Computed values

ordered Zr₃Mo₀.₅W₁.₅ in Amm2 was studied in PBEsol+DMFT, where its maximum dynamically screened moment of a d shell in the paramagnetic state equals 0.201 Bohr magnetons, its max. d-shell μ_inst equals 1.769 Bohr magnetons and its ratio of the quasiparticle effective mass to the band mass equals 1.022.